{"compound": "GeSi3", "space_group": "#115", "system": "nickel replacing germanium (Ni_Ge), an ordered alloy", "method": "r2SCAN", "remark": "may be far off, from a poor partition", "Bader charge on Ni for defect charge state q = +1 [e]": -0.60}